compound, space group, theory, result
Mo5Nb4Ta2W, Cm, TM, density of states N(E) averaged over approximately EF ± 0.4 eV 0.761 states/eV per atom
Ge2LaMnPd, F222, HISS, calculated energy band gap 0.00 eV
CrNZr, P4/nmm, DFT (PBEsol), calculated energy band gap 0.00 eV
Mn2MoPt, C2/m, DFT (PBEsol), volume 12.9 A^3/atom